[GGA-PBEsol] SbTeSe3 in P21/m (remark: without LO-TO splitting): highest zone-center phonon frequency = 230 cm-1